Q: What does r²SCAN give for an O atom (bonded to 2 Ga and 1 Zn; 2.82 Å from the defect) (the higher in shift of 2 such) at an O vacancy holding one H (charge -1; as H on metal; the missing O was bonded to 2 Ga and 1 Zn; nearest metals Ga at 1.6 Å, Zn at 1.6 Å, Ga at 1.9 Å, Zn at 3.6 Å and Ga at 3.8 Å) in glassy InGaZnO4 (remark: not checked against measurements; a learned potential made the glass; metals trap two of the electrons, and in HSE06 such forms are almost never as stable as charge +1; includes a lasting rearrangement of the glass; without the cell's charged background, about 0.2 eV higher per unit of positive charge; with the core hole its sign may differ)?
A: The initial-state O 1s binding-energy shift (relative to its element's mean in the defect-free film) is 0.21 eV and the initial-state O 1s binding-energy shift (relative to the same atom without the defect) is -0.09 eV.